* beta-BeI₂: r²SCAN+rVV10 r2SCAN Boltzmann-transport lattice thermal conductivity κl along the best-conducting direction at room temperature 0.93 W m⁻¹ K⁻¹
* magnesium tantalum nitride (Mg₂TaN₃) [Cmc2₁, No. 36]: HSEsol calculated band gap 4.19 eV
* SrCaZr2O6 [Pmc21]: r²SCAN, quasi-harmonic to first order mean linear thermal expansion coefficient at room temperature from r2SCAN 8.6 ppm/K, average linear thermal expansion coefficient from 300 to 1000 K calculated with r2SCAN 9.8 ppm/K, r2SCAN Grüneisen parameter γ at room temperature 1.61, constant-volume thermal pressure coefficient at room temperature from the r2SCAN functional 4.04 MPa/K, αa (300 K, r2SCAN) 11.7 ppm/K, linear thermal expansion coefficient along the b axis at room temperature (r2SCAN) 12.3 ppm/K
* Fe-Ni-Pt-Sn compound Fe₃Ni₂Pt₆Sn₂ [I4̄3m, No. 217]: DFT (r2SCAN) ΔEf -0.17 eV/atom
* TiLiOF [Cc, No. 9], non-spin-polarized: DFT (r2SCAN) cell volume per atom 9.2 Å^3/atom
* Mg-In-Ga compound Mg₅In₂Ga [I4/mcm, No. 140], (411)-oriented surface: DFT (LDA) surface energy 0.72 J/m^2
* scandium osmium carbide (Sc₃OsC₄) [Immm, No. 71]: r²SCAN+rVV10, from the Fermi surface ⟨ħω_p⟩ 3.57 eV
* TiAl₂Ca₃Si₃O₁₃F₂ [P1̄, No. 2]: hybrid DFT (HSE06) ΔEf -3.24 eV/atom
* tin silicide (SnSi) [F4̄3m, No. 216], carriers: electrons: a thermal average over PBEsol's bands (fitted to HSE06's, with spin-orbit coupling) electron conductivity mass m*c from the HSE06 band structure 0.209 mₑ
* bismuth indium selenide (BiInSe₂) [R3̄m, No. 166]: r²SCAN+rVV10 shear modulus μ 23 GPa, tensile modulus 59 GPa
* Y2TeI2 [R-3m]: DFT (r2SCAN) smallest principal value of ħω_p 0.39 eV, Ep,mid/Ep,max of the three principal plasma energies 1, fraction of incident solar radiation absorbed by a flat surface 54 %, daylight transmittance at a film thickness of 200 nm 1 %, −ε′/ε″ (555 nm) 0.95, reflectivity R(λ = 555 nm) 53 %
* Hf₃CN [R3̄, No. 148], (101̄7)-oriented surface: DFT (r2SCAN) surface energy 2.46 J/m^2
* TiO₇N₂ [P2₁/m, No. 11]: r²SCAN+rVV10 ΔEf -1.17 eV/atom
* tantalum vanadium oxide (Ta₂V₄O₉) [P321, No. 150]: HSE06, on the structure from r²SCAN+U high-frequency dielectric constant 6.07
* GaPSe2S2 [C2]: r²SCAN+rVV10 shear modulus μ 18 GPa, tensile modulus 45 GPa
* magnesium zirconium nitride (MgZr₂N₃) [P3̄m1, No. 164]: r²SCAN+rVV10, from the optical spectrum ωp,intra 4.42 eV
* Ba₃NTe [Pm3̄m, No. 221]: r²SCAN+rVV10, from the optical spectrum ωp,intra 3.47 eV
* silver indium gallium telluride (Ag₂InGaTe₄) [I4̄, No. 82]: r²SCAN+rVV10 shear modulus μ 15 GPa, tensile modulus 41 GPa
* HfRhSi [P-62m]: DFT-PBEsol cell volume per atom 15.4 Å^3/atom
* MgGeN2 [I-42d]: DD-RSH-CAM with spin-orbit coupling calculated DD-RSH-CAM direct–fundamental gap difference Eg,dir − Eg 0.00 eV
* tantalum vanadium nitride (TaVN) [P4/nmm, No. 129], spin-orbit: if heavy: the Boltzmann equation for a metal (on r²SCAN's electron-phonon coupling, with PBEsol's spin-orbit correction) r2SCAN electron-phonon resistivity at room temperature, SOC-corrected where applicable 14.94 uOhm cm, electrical resistivity due to phonon scattering at room temperature along the least resistive direction 10.85 uOhm cm, ratio of the largest to the smallest principal resistivity 5.58, electron MFP at room temperature (r²SCAN, incl. SOC correction if any) 9.1 nm, Drude relaxation time at room temperature (r2SCAN, with any spin-orbit correction) 12.8 fs, r2SCAN resistivity of a square wire of width 8 nm at room temperature, including any spin-orbit correction 22.7 uOhm cm
* zinc tantalum oxide (Zn₄Ta₂O₉) [P3̄c1, No. 165]: hybrid DFT (HSE06) ΔEf -2.17 eV/atom
* NaGe₃P₃ [Pmc2₁, No. 26], temperature: 300, bands: hse06, carriers: holes, doping: 19: AMSET without the carriers' screening of phonons (r²SCAN's bands fitted to HSE06's, with spin-orbit coupling) AMSET thermopower at room temperature for 10¹⁹ cm⁻³ hole doping 312 μV/K, maximum p-type power factor at room temperature from AMSET 14.3 μW/(cm K²), p-type PF_max (AMSET, best axis, 300 K) 25.9 μW/(cm K²), best-to-worst-axis S²σ ratio at room temperature from AMSET, at the hole concentration that maximises the best-axis S²σ 3.7, ZT_max (p-type, T = 300 K, κph assumed) 0.35
* Ru₄Ag₃Te₈SBr [Pmn2₁, No. 31]: r²SCAN+rVV10 density 8.09 g cm⁻³, energy relative to the most stable decomposition products 88 meV/atom, atomisation energy per atom 3.88 eV/atom, D(EF) 0.10 per eV per atom
* lead hafnium chloride (PbHfCl₆) [R3̄, No. 148]: the Bethe-Salpeter equation (on r²SCAN's bands) BSE-calculated electron–hole binding energy of the lowest-lying spin-singlet exciton 0.786 eV, splitting between the lowest singlet and the lowest bright exciton 48 meV, energy spacing from the lowest singlet exciton (S1) to the first nondark one 48 meV, total oscillator strength density of the lowest-lying bright exciton 2.39 per nm³, f_osc (first bright exciton, optimal polarization) 7.2 per nm³, E(S1) − E(T1) 134.0 meV
* In-Bi compound InBi [P4/mmm, No. 123]: DFT-PBEsol ΔEf 0.03 eV/atom
* Ga₂CuAsS₂ [I4̄m2, No. 119]: r²SCAN+rVV10 shear modulus μ 41 GPa, tensile modulus 105 GPa
* AlV3O9 [C2/c], element: V: a learned potential, harmonic, on a structure that the potential relaxed and DFT didn't MLIP-predicted lowest ω_opt(Γ) (< 0 if imaginary) 34 1/cm, maximum phonon frequency at Γ from a machine-learned interatomic potential (no NAC) 1053 1/cm, MLIP-predicted frequency of the softest cell-doubling mode (negative for an unstable mode) 13 1/cm, MLIP maximum phonon frequency 1071 1/cm
* ZnGe₂Br₆ [Cm, No. 8]: a learned potential, on a structure that the potential relaxed and DFT didn't volume of the MLFF-optimized structure without DFT optimization 29.42 Å^3/atom, energy of formation ΔEf from a machine-learned interatomic potential at the geometry optimized with that potential rather than DFT -0.714 eV/atom, machine-learned force field energy above the hull of competing phases (MLFF-optimised geometry, not optimised by DFT) 51 meV/atom
* Mg3B5C [P-6m2]: isotropic Eliashberg theory in PBEsol superconducting critical temperature Tc from the isotropic Eliashberg equations 2.8 K
* GaCa₂SiAs [P6₃/mmc, No. 194]: hybrid DFT (HSE06) ΔEf -0.75 eV/atom
* aluminum titanium oxide (AlTiO₃) [R32, No. 155]: DFT (r2SCAN) density 4.29 g cm⁻³, atomisation energy per atom 6.52 eV/atom, D(EF) 0.06 per eV per atom